Simulation summary

TM gives a thin (10-10)-oriented layer of Al1 Sr1 (about 12 Å thick) a N(E) within ~0.2 eV of E_F of 0.911 states/eV per atom.
BEEF-vdW predicts that the (010) face of Ni1 O4 W1 [P2_1/c] (9.3 Å film) has an ionization potential of 7.29 eV.
r²SCAN gives Ba2 O7 Sr1 Ti2 [Cmmm] an average volume per atom of 13.8 Å^3/atom.
AM05 predicts that O3 Sn2 Sr1 [Cmcm] has an electron band mass of 0.15 m0.
vdW-DF-cx gives the (001) surface of HfCrP [Pnma] (3.7 Å film) a N(E) within ~0.2 eV of E_F of 0.983 states/eV per atom, a spin polarisation of the electronic states near the Fermi level of -1.98 % and a highest spin magnetic moment among all atomic sites of 0.124 Bohr magnetons.
BEEF-vdW gives a Cl substitutional on Se in B1 ScSe (1 in 16) a ΔE_sub of 0.76 eV.
r²SCAN predicts that the (100) face of Ag1 Al1 Co1 [I4mm] (8.7 Å film) has a net magnetization of 0.38 μB per atom.
HISS gives the (001) face of O1 Ti3 Zn2 [P4_132] (5.1 Å film) (remark: doubtful: it includes the strain energy of another functional's geometry) a surface energy per unit area of 2.08 J/m^2.
vdW-DF3-opt2 predicts that a nanosheet of Sb6 Se1 Te8 has an ionization potential of 5.21 eV.
r2SCAN+rVV10 predicts that a Sb substitutional on Al (site 4 of 4) in kyanite (Al2SiO5) [P-1] (1 in 8) has a computed widest band gap in the vicinity of the Fermi level of 3.514 eV and a computed electronic gap between occupied and empty levels of 3.514 eV. Measurements on undoped Al2SiO5 (kyanite, P-1) find a band gap of 9.4 eV (300 K, normal-incidence specular reflectance).
r2SCAN+rVV10+SOC gives Al3 V2 [P4/m] a N(E) within ~0.4 eV of E_F of 0.632 states/eV per atom.
HSE gives Cu1 Mg1 Ni5 Sc5 [Cm] a formation energy per atom of -0.42 eV per atom.
r²SCAN gives Zn substituting for Al in ScFe2Al4 [I4/mmm] (1 in 16) a ΔE_sub of 0.22 eV.
r²SCAN gives a Zn substitutional on Ga in Ga3 Pu1 [P6_3/mmc] (1 in 18) (remark: not the ground state) a N(E) within ~0.4 eV of E_F of 0.755 states/eV per atom, a spin polarisation of the electronic states near the Fermi level of 49.92 %, a net spin magnetic moment per cell of 30.91 Bohr magnetons and a highest spin magnetic moment among all atomic sites of 5.022 Bohr magnetons.
HSE predicts that a neutral P-on-Ag antisite in Ag1 K1 P1 Rb1 [Amm2] (32-atom cell, from the pure elements) (remark: doubtful: it includes the strain energy of another functional's geometry) has a formation enthalpy of 0.87 eV.
GGA-PBEsol gives a neutral Y vacancy in MgYZn4 [P6/mmm] (36-atom cell) a N(E) within ~0.4 eV of E_F of 0.441 states/eV per atom.
r2SCAN+SOC gives a Hg substitutional on Al in Al1 Cu2 Ni1 [P4/mmm] (1 in 8) a N(E) within ~0.4 eV of E_F of 0.398 states/eV per atom.
r²SCAN predicts that InAlTe3 [Cc] has a formation energy per atom of -0.51 eV per atom.
r2SCAN+rVV10 gives a Si substitutional on Ge in Ge1 Sb4 Se4 [P-3m1] (1 in 4) a cell length a of 4.072 angstrom, an average nearest-neighbor distance at the 6-coordinate dopant site of 2.763 angstrom and a relative change in mean atomic volume of -0.085 %.
mBEEF gives a K substitutional on Rb in Br2 Cs1 F2 Rb1 [I4mm] (1 in 5) (remark: doubtful: it includes the strain energy of another functional's geometry) a ΔE_sub of 0.07 eV.
GGA-PBEsol predicts that VRu3Si2 [P4/mmm] (remark: doubtful) has a net magnetization of 0.03 μB per atom.
r2SCAN+SOC predicts that La substituting for Ba in BaPdNiZn [R3m] (1 in 8) has a N(E) within ~0.4 eV of E_F of 0.528 states/eV per atom.
GGA-PBEsol predicts that a neutral Pt vacancy in Pt2CuAl [I4/mmm] (32-atom cell, from the pure elements) has a formation enthalpy of 2.02 eV.
HSE gives a neutral missing As atom in As1 In3 Sb2 [P1] (36-atom cell) (remark: doubtful: a label or description may not fit the structure that was computed) a N(E) within ~0.4 eV of E_F of 0.346 states/eV per atom.